First-principles data

We ran r2SCAN meta-GGA on NiAgCu [I4mm] (at a pressure of 3 GPa) and found that its DOS within ~0.2 eV of E<sub>F</sub> is 0.578 states/eV per atom and its avg. Fermi velocity v<sub>F</sub> is 4.808 10⁵ m/s. When TiTa<sub>3</sub>Mo<sub>4</sub> [Cmm2] ((010)-plane biaxial strain: +1%, cell clamped out of plane) is calculated with r2SCAN meta-GGA, the DOS within ~0.2 eV of E<sub>F</sub> is 0.920 states/eV per atom, the E(ε) − E(0) is 4.768 meV/atom and the average in-plane stress (tensile positive) is 4.726 GPa.